crystal; symmetry; system; theory; remark; result
GeSi2C3; Cm; +2% biaxial strain in the (001) plane; GFN1-xTB (tight binding); -; "energy difference ΔE with respect to the unstrained lattice 10.88 meV/atom; ⟨σ∥⟩ (tension positive) 7.125 GPa"
Li2GeSe2Te; Imm2; +1.5% biaxial strain in the (001) plane; PBEsol; -; "energy difference ΔE with respect to the unstrained lattice 1.328 meV/atom; ⟨σ∥⟩ (tension positive) 0.559 GPa"
Al5P3As2; R3m; -1.2% biaxial strain in the (0001) plane; r2SCAN-L; -; "energy difference ΔE with respect to the unstrained lattice 3.894 meV/atom; ⟨σ∥⟩ (tension positive) -2.344 GPa"
SnGeO4; I-4m2; -2.4% biaxial strain in the (001) plane, other dimensions held; SG4; -; "energy difference ΔE with respect to the unstrained lattice 18.68 meV/atom; ⟨σ∥⟩ (tension positive) -10.47 GPa"
tetragonal diplatinum silicide; -; +1.2% biaxial strain in the (100) plane; PET-OMAD-S (machine-learned potential); doubtful; "energy difference ΔE with respect to the unstrained lattice 2.687 meV/atom; ⟨σ∥⟩ (tension positive) 2.281 GPa"
YSc2InN4; P4mm; +1.5% biaxial strain in the (001) plane; PET-OMAD-S+D3(BJ) (machine-learned potential); -; "energy difference ΔE with respect to the unstrained lattice 6.410 meV/atom; ⟨σ∥⟩ (tension positive) 5.441 GPa"
Mg5Se2Te3; I-4m2; +0.8% uniaxial strain along [001]; LDA; -; "energy difference ΔE with respect to the unstrained lattice 0.173 meV/atom; σ (uniaxial, tension positive) 0.173 GPa"
Sn2Ge7Si3; P3m1; +3% shear strain between [1-100] and [11-20]; PBEsol; -; "energy difference ΔE with respect to the unstrained lattice 2.580 meV/atom; shear stress τ 0.984 GPa"
Sc2S2Te; Immm; +3% biaxial strain in the (100) plane; r²SCAN; -; "energy difference ΔE with respect to the unstrained lattice 16.45 meV/atom; ⟨σ∥⟩ (tension positive) 3.296 GPa"
HgTe (mercury(II) telluride); P42/mnm; +0.5% biaxial strain in the (001) plane; optPBE-vdW; -; "energy difference ΔE with respect to the unstrained lattice 0.233 meV/atom; ⟨σ∥⟩ (tension positive) 0.197 GPa"
MgZnS2; P3m1; +1% uniaxial strain along [1-100]; PET-MAD-S 1.6 (machine-learned potential); -; "energy difference ΔE with respect to the unstrained lattice 0.415 meV/atom; σ (uniaxial, tension positive) 0.675 GPa"
BeCd3S4; P-43m; +1% biaxial strain in the (001) plane; PBEsol; -; "energy difference ΔE with respect to the unstrained lattice 0.836 meV/atom; ⟨σ∥⟩ (tension positive) 0.684 GPa"
CdPbF6; R-3; +1.5% biaxial strain in the (0001) plane; r²SCAN; -; "energy difference ΔE with respect to the unstrained lattice 0.323 meV/atom; ⟨σ∥⟩ (tension positive) 0.206 GPa"
GaTaO4 (gallium orthotantalate); Cmmm; +1% uniaxial strain along [010]; optB88-vdW; -; "energy difference ΔE with respect to the unstrained lattice 0.655 meV/atom; σ (uniaxial, tension positive) 2.174 GPa"
Al4PAs3; R3m; +2% biaxial strain in the (0001) plane; PBEsol; -; "energy difference ΔE with respect to the unstrained lattice 8.735 meV/atom; ⟨σ∥⟩ (tension positive) 3.100 GPa"
Na2CdSTe; P3m1; +3.38% shear strain between [1-100] and [0001]; SOGGA; -; "energy difference ΔE with respect to the unstrained lattice 1.473 meV/atom; shear stress τ 0.551 GPa"
MgZn3Se3Te; Amm2; +1.5% biaxial strain in the (001) plane; PBEsol; -; "energy difference ΔE with respect to the unstrained lattice 2.137 meV/atom; ⟨σ∥⟩ (tension positive) 0.911 GPa"
4H-Ag; P63/mmc; -1.2% uniaxial strain along [11-20]; r2SCAN+D3(BJ); doubtful; energy difference ΔE with respect to the unstrained lattice 0.905 meV/atom
SnSi6C; Pm; -2.25% biaxial strain in the (100) plane; PBEsol; -; "energy difference ΔE with respect to the unstrained lattice 13.67 meV/atom; ⟨σ∥⟩ (tension positive) -5.489 GPa"
Fr2WOCl5; I4mm; +3% biaxial strain in the (001) plane, other dimensions held; HSE06; -; "energy difference ΔE with respect to the unstrained lattice 3.321 meV/atom; ⟨σ∥⟩ (tension positive) 0.454 GPa"
zinc-blende aluminium arsenide; -; -0.75% biaxial strain in the (001) plane; LDA; -; "energy difference ΔE with respect to the unstrained lattice 0.918 meV/atom; ⟨σ∥⟩ (tension positive) -0.861 GPa"
CdZnTe2; Pmm2; -1% biaxial strain in the (001) plane; PBEsol; -; "energy difference ΔE with respect to the unstrained lattice 1.009 meV/atom; ⟨σ∥⟩ (tension positive) -0.529 GPa"
zinc-blende CdSe; F-43m; -1.2% biaxial strain in the (110) plane; Stillinger-Weber (force field); -; "energy difference ΔE with respect to the unstrained lattice 2.749 meV/atom; ⟨σ∥⟩ (tension positive) -1.339 GPa"
BeCdO2; I-42d; +2% uniaxial strain along [100]; SCAN+rVV10; -; "energy difference ΔE with respect to the unstrained lattice 1.727 meV/atom; σ (uniaxial, tension positive) 2.680 GPa"
GaAlSSe2; Cc; -1.5% biaxial strain in the (001) plane; LDA; -; "energy difference ΔE with respect to the unstrained lattice 3.420 meV/atom; ⟨σ∥⟩ (tension positive) -1.573 GPa"
MgZnO2; Pmn21; +1.6% biaxial strain in the (001) plane, other dimensions held; r2SCAN+D4; -; "energy difference ΔE with respect to the unstrained lattice -3.639 meV/atom; ⟨σ∥⟩ (tension positive) 4.790 GPa"
Rb2Ga2SiGe; P-6m2; +2% biaxial strain in the (0001) plane; BEEF-vdW; -; "energy difference ΔE with respect to the unstrained lattice 7.094 meV/atom; ⟨σ∥⟩ (tension positive) 1.730 GPa"
InCdGaF6; P312; +3.6% biaxial strain in the (0001) plane, other dimensions held; PBEsol; -; "energy difference ΔE with respect to the unstrained lattice 16.21 meV/atom; ⟨σ∥⟩ (tension positive) 3.993 GPa"
In3GaAlSb5; R3m; +1.5% shear strain between [0001] and [1-100]; PET-OMAD-S (machine-learned potential); -; "energy difference ΔE with respect to the unstrained lattice 0.430 meV/atom; shear stress τ 0.292 GPa"
trigonal Se; P3121; -2.25% biaxial strain in the (10-10) plane, other dimensions held; r2SCAN+D3(BJ); -; "energy difference ΔE with respect to the unstrained lattice 6.640 meV/atom; ⟨σ∥⟩ (tension positive) -1.818 GPa"
R-diniobium pentoxide; -; -3% uniaxial strain along [001], other dimensions held; PET-OMat-S (machine-learned potential); -; "energy difference ΔE with respect to the unstrained lattice 10.04 meV/atom; σ (uniaxial, tension positive) -8.021 GPa"
CdZn4S2Te3; R3m; +1.6% biaxial strain in the (10-10) plane, other dimensions held; r²SCAN; -; "energy difference ΔE with respect to the unstrained lattice 5.262 meV/atom; ⟨σ∥⟩ (tension positive) 1.949 GPa"